| crystal | space group | system | theory | remark | result |
|---|---|---|---|---|---|
| BaCaMg | I4mm | Zn_Mg center, site fraction 1/9 | BEEF-vdW | - | DOS within ~0.4 eV of E_F 1.102 states/eV per atom |
| ordered In0.625Ga0.375P0.5As0.5 | Cm | Vac_Ga⁰ center (site 3 of 3), vs. pure elements, 32 atoms/cell | DFT (PBEsol) | doubtful | ΔE_f 3.41 eV |
| Ir3Ni5 | Cmmm | neutral Ir vacancy (next to 2 Ir and 10 Ni), 32-atom cell, Ni-rich | MS0 | doubtful: it includes the strain energy of another functional's geometry | ΔE_f 2.10 eV |
| CsRbSc2S4 | Pm | - | hybrid DFT (HSE06) | - | volume per atom 25.2 A^3/atom |
| Rh2Pd | P-3m1 | - | WC | - | DOS within ~0.2 eV of E_F 1.661 states/eV per atom; ⟨v_F⟩ 3.563 10⁵ m/s |
| CoCu3Al4 | P4/mmm | (110) surface, 8.2 Å thick film | hybrid DFT (HSE06) | - | calculated band gap 0.00 eV |
| Cd5S2Se2Te | P1 | neutral Cd vacancy (next to 3 S and 1 Se), 30-atom cell, from the pure elements | r2SCAN+SOC | doubtful: it includes the strain energy of another functional's geometry | ΔE_f 3.88 eV |
| Pd4Ni2Ge2Si | Amm2 | neutral Si vacancy, 36-atom cell | optB86b-vdW | - | DOS within ~0.4 eV of E_F 0.417 states/eV per atom |
| LaAl | Cmcm | - | HISS | - | DOS within ~0.4 eV of E_F 0.447 states/eV per atom |
| La2GaN3 | C2/c | (001) surface, 17.8 Å thick film | HISS | - | calculated min. direct gap 2.946 eV |
| BaIrPtS6 | P312 | - | DFT (r2SCAN) | - | DOS within ~0.4 eV of E_F 0.773 states/eV per atom |
| KNa2CrO4 | I-42m | (100) surface, 11.5 Å thick film | HISS | doubtful: it includes the strain energy of another functional's geometry | specific surface energy 0.44 J/m^2 |
| Na2MnP2O7 | P-1 | Cd substituting for Na (5-fold site), 1 in 8 | HSE03 | doubtful: the moment doesn't fit the electron count, so bands are partly filled on this k-mesh | calculated largest gap near E_F 2.647 eV; calculated energy separation between the highest filled and lowest empty states 0.000 eV; net spin magnetic moment per cell 20 μ_B; maximum local spin moment 4.468 μ_B |
| SrHfIr2Al | I-4m2 | (100) surface, 8.5 Å thick film | optB88-vdW | - | DOS within ~0.2 eV of E_F 0.504 states/eV per atom |
| In12GaSn3 | P4/mmm | Vac_In⁰ center (site 3 of 5), 32-atom supercell | DFT (r2SCAN) | - | DOS within ~0.4 eV of E_F 0.471 states/eV per atom |
| Sr2Zr3O8 | C2/m | (110) surface, 5.6 Å thick film | MACE-MPA-0+D3(BJ) (machine-learned potential) | - | specific surface energy 1.11 J/m^2 |